Simulation summary

hexagonal close-packed elemental lithium by DFT-PBE → a 3.055 Å, lattice constant c 4.976 Å, density 0.573 g/cc, mean nearest-neighbor separation 3.050 Å, shortest Li–neighbor distance in the first coordination shell 3.050 Å, longest Li–X distance (X = first-shell neighbor) 3.055 Å; vs expt.: a = 3.111 Å (hexagonal), density 0.544 g/cm³ (hcp, 78 K, X-ray diffraction)